Computed values

compound, space group, system, method, remark, result
surface fragment Al(Me-amd)(C2H5) on the Al/Co-terminated (110) face of CoAl, -, "Me-amd: N,N'-dimethylacetamidinate", rev-vdW-DF2, -, max. C-N bond length (adsorbate) 1.47 Å
amorphous gallium zinc oxide with an atomic Ga:Zn ratio of 2:1, -, "Zn atom (neighbours O at 1.91, 1.93, 2.02 and 2.04 Å; nearest metal Ga at 3.05 Å; 4.2 Å from the defect) at an O vacancy holding one H (charge 0; as H on metal; the missing O was bonded to 3 Ga; nearest metals Ga at 1.5 Å, Ga at 2.0 Å, Ga at 2.7 Å, Zn at 2.8 Å and Zn at 3.4 Å)", HSE06 on r2SCAN geometries, not checked against measurements; a learned potential made the glass; the isotropic part lacks core polarization; this form is never the stable one in HSE06, A_iso(⁶⁷Zn) 16.7 MHz; principal ⁶⁷Zn hyperfine coupling constant of smallest magnitude 16.1 MHz; ⁶⁷Zn hyperfine coupling Ayy (intermediate-magnitude principal value) 16.2 MHz; ⁶⁷Zn hyperfine tensor eigenvalue of greatest magnitude 18.0 MHz
"Sr-doped ZnO (P63mc, 6.25% of Zn sites substituted, 2.6×10²¹ cm⁻³)", -, "periodically repeated neutral dopants, lattice constants fixed at the undoped r2SCAN values, no SOC", DFT-r2SCAN, not checked against measurements, no. of free carriers per dopant (host conduction or valence band) 0.00
Mn substituting for Al at the Σ3 (112)[1-10] symmetric tilt grain boundary in L1_2 Al3Sc, -, 1 solute atom per 1.64 nm², DFT-r2SCAN, not checked against measurements, "lowest segregation energy, referenced to a substitutional site in bulk Al3Sc (negative values favour segregation) -0.14 eV"
ZrO2 (polar orthorhombic Pca2₁) doped with Ni on 3.12% of the cation sublattice and charge-balanced by vacancies on 1.56% of O sites, -, "unstressed, disorder represented by a single Zr31NiO63 quasirandom cell", DFT-r2SCAN, -, "εr^S (static, mean) 25.3; low-frequency dielectric constant along [100], the long axis, at constant strain 21.4; constant-strain static dielectric constant, b-axis component 27.1; static relative permittivity εr along the polar c-axis at constant strain 27.5"
Si2H6 adsorbed on Ru/Si-terminated CsCl-type RuSi(110), -, -, detailed balance with unit sticking on RPBE//rev-vdW-DF2, the same calculation in rev-vdW-DF2 missed its lab check on binding energies; an adsorbate has partly split, log10 k_des(200 °C) in s⁻¹ -0.7; log10 k_des(300 °C) in s⁻¹ 2.5; log10 k_des(400 °C) in s⁻¹ 4.7
CH2CHOH adsorbed on Mo(110), -, -, r2SCAN+rVV10//rev-vdW-DF2, the same calculation in rev-vdW-DF2 missed its lab check, "adsorption energy E_ads (negative = bound) -2.09 eV; formation energy relative to CH4(g), H2O(g) and H2(g) 1.19 eV"
SiH4 adsorbed at the a-Si3N4 surface with 4.3 nm⁻² NH2 and 4.3 nm⁻² NH, -, "adsorbed as the whole molecule, 0.86 per square nanometre", ωB97M-V//r2SCAN+rVV10, "not checked against measurements; one small patch, and a learned potential made the glass; the surface is metastable, as it has a lower form", adsorption energy (negative if bound) -0.42 eV
"short-circuited Pt/PbTiO3/Pt heterostructure (tetragonal P4mm film, all layers (001)-oriented)", -, "17 cation planes thick, ending in PbO, fcc Pt strained to fit the film, abrupt single-domain model, with La in place of all the outermost cations at its top interface, polarized away from the top interface, planes counted from the interface that the polarization points away from", r2SCAN+rVV10, not checked against measurements, polar cation–anion off-centring along the film normal in cation layer 13 0.41 Å; polar cation–anion off-centring along the film normal in cation layer 14 0.31 Å; polar cation–anion off-centring along the film normal in cation layer 15 0.41 Å; polar cation–anion off-centring along the film normal in cation layer 16 0.31 Å; polar cation–anion off-centring along the film normal in cation layer 17 0.43 Å
wurtzite GaN, P63mc, "Fe on Ga's site next to Si on Ga's site, charge +1, C1 symmetry, local vibrational mode: the 3rd highest of 7", PBEsol at r2SCAN's lattice, may lie within the host's longitudinal optical band, harmonic frequency 748 cm^-1
CH3CH(CH3)OH* → CH3CH(CH3)O* + H* on the Si-terminated C54-TiSi2(111) surface, -, -, harmonic transition-state theory on optB88-vdW//rev-vdW-DF2, the same calculation in rev-vdW-DF2 missed its lab check on barriers, log10 k_fwd (s⁻¹) at 200 °C 9.6; log10 k_fwd (s⁻¹) at 300 °C 10.1; log10 k_fwd (s⁻¹) at 400 °C 10.4; log10 of the reverse reaction rate per site in s⁻¹ at unit coverages and 300 °C 2.3; base-10 logarithm of the reactive sticking coefficient at 300 °C -1.2
pristine Pd-terminated (11-20) surface of Fe2P-type Pd2Si, -, "cut leaving the top layer 0.69 Å over a (Si) layer, smallest surface repeat unit", r2SCAN + Boltzmann transport, this method missed its lab check on pure metals, "complement of the specularity parameter, 1 - p (0 for specular scattering) 0.256; dρ/d(1/t) per surface in the thick-film limit, averaged over transport directions 8.38 μΩ cm nm; Δρ·d per surface, thick-film limit, I ∥ [0001] 5.97 μΩ cm nm; Δρ·d per surface, thick-film limit, I ∥ [1-100] 10.80 μΩ cm nm; unrelaxed 1 − p, with p the Fuchs specularity parameter (0 for specular reflection) 0.274; resistivity size-effect coefficient per surface, Δρ × t, thick-film limit, diffuse limit (p = 0) 32.79 μΩ cm nm"
bare α-Al2O3(0001) slab, -, "ordered monolayer of C6H6O (R-OH → RO* + H*, R = phenyl, H* on a surface anion), 2-molecule cell, 5.11 molecules/nm²", rev-vdW-DF2, this kind of calculation missed its lab check; such tilts were far too large, mean chain tilt from the substrate normal 15.5 degrees
"EtSH adsorbed on bare Si(100), with buckled dimers (p(2×2))", -, "coverage 0.85 per nm², intact", rev-vdW-DF2//r2SCAN+rVV10, "the same calculation in r2SCAN+rVV10 missed its lab check; at best metastable, as a reacted form is lower in r2SCAN+rVV10", adsorption energy (negative if bound) -1.29 eV
amorphous In-Ga-Zn oxide (In:Ga:Zn = 5:1:6), -, "Zn atom (bonded to 4 O; 3.36 Å from the defect) at interstitial H (charge +1; as a hydroxyl; nearest metals Zn at 2.4 Å, Zn at 2.6 Å, In at 2.7 Å, In at 2.9 Å and Zn at 3.0 Å)", DFT-r2SCAN, "not checked against measurements; a learned potential made the glass; without the cell's charged background, about 0.2 eV higher per unit of positive charge; with the core hole its sign may differ", initial-state ΔBE(Zn 1s) vs. the Zn mean in the defect-free film 0.02 eV; initial-state Zn 1s core-level binding energy shift relative to the same atom in the defect-free structure 0.01 eV
baddeleyite-type HfO2, -, "F-F pair (F_O–F_i), charge +1, spin 1/2, on the O site with 3 Hf at a mean 2.08 Å, about C1 symmetry, nucleus: Hf with 6 O at 2.04 to 2.22 Å and 2 F at 2.22 to 2.43 Å, 2.21 Å from the atom with the most spin", DD-PBE0 on HSE06 geometries, "a lower, rearranged state exists", integrated spin magnetization in the atom's Voronoi volume -0.003 electrons
gas-phase dissociative electron attachment e⁻ + HfCp2Cl → HfCpCl + Cp⁻, -, -, PBE0-D3(BJ)//ωB97X-D3(BJ), not checked against measurements; a ground state's spin is unsure, thermochemical onset at 0 K 2.81 eV
wurtzite AlN, P63mc, "O on N's site next to Y on Al's site, in its lowest form at each charge", DFT-r2SCAN, not checked against measurements, (+/-) charge transition level above the VBM 4.48 eV; pressure coefficient of the energy separation from the VBM up to the (+1/-1) level 21 meV/GPa; pressure coefficient of the depth of the (+1/-1) charge transition level below the conduction band edge 21 meV/GPa
SiF4 adsorbate on the clean (110) face of rutile-structured TiO2, -, "coverage 0.87 per nm², reacted: split into SiF3 (on O and Ti) and F (on Ti), 1 Si-F bond opened", rev-vdW-DF2//r2SCAN+rVV10, not checked against measurements; depends on the slab's thickness; other products may be lower, energy change on reactive adsorption of the gas-phase molecule (negative if exothermic) -1.33 eV
protolytic equilibrium [Ta(C2O4)(OH)3(H2O)] ⇌ [Ta(C2O4)(OH)4]⁻ + H⁺ in aqueous medium, -, "ligand, in any protonation state: oxalate", ωB97M-V/C-PCM//B3LYP-D4 with no outer waters and a literature proton hydration energy, the same calculation in ωB97M-V/SMD missed its lab check, ionisation constant pKa at 25 °C -2.2
Cu, "Fm-3m, cubic", "substitutional Cl-P pair (both on Cu sites), 108-site supercell, 3.09 Å apart, on lattice sites 2.53 Å apart, sharing no host neighbours", DFT-r2SCAN, -, excess relaxation volume of the pair over the two separated defects combined 0.8 Å3; largest displacement among the host lattice atoms 0.15 Å; QTAIM atomic charge q(Cl) -0.61 e; minimum Cl-Cu distance 2.34 Å; distance of the chlorine atom from its nominal lattice position 0.34 Å; QTAIM atomic charge q(P) -0.57 e
Cl_O in amorphous In-Ga-Zn-O (In:Ga:Zn = 10:1:1), -, "mean over sites, Fermi level at the conduction band minimum, against ½Cl2 and ½O2", DFT-HSE06, a learned potential made the glass; not checked against measurements; some sites trap no further electrons, "E_form, charge state +1 1.38 eV"
gaseous SeOF2⁺, -, "doublet, cation of: difluorooxoselenium", ωB97X-D3(BJ), -, charge on the Se atom from Hirshfeld population analysis (HPA) 0.97 e; charge on the O atom from Hirshfeld population analysis (HPA) 0.06 e; Hirshfeld charge per F atom -0.01 e; net Hirshfeld spin population at the Se site 0.06; net Hirshfeld spin population at the O site 0.89; Hirshfeld spin population per F atom 0.03
amorphous InGaZnO4 generated with a cooling rate of 270 K/ps, -, "O atom (bonded to 1 In and 2 Ga; to 2 In and 2 Ga without the defect; 2.60 Å from the defect) at interstitial H (charge +1; as a hydroxyl; nearest metals Zn at 2.4 Å, Zn at 2.5 Å, Zn at 2.6 Å, Ga at 2.6 Å and In at 2.6 Å)", DFT-r2SCAN, such values missed their lab check; a learned potential made the glass, ¹⁷O quadrupole coupling C_Q (eQV_zz/h) 4.63 MHz; asymmetry parameter of the nuclear quadrupole interaction 0.45